{"formula": "orthorhombic Cs3RbC4O4", "sg": "Amm2, orthorhombic", "xc": "HSE06", "mean separation ⟨d⟩ between rubidium and its 9 closest neighbors [Å]": 3.175}